First-principles data

The (110) surface of TiCoNiCu [P4mm] (8.4 Å film) was studied in AM05 (remark: doubtful: it includes the strain energy of another functional's geometry), where its surface formation energy equals 2.34 J/m².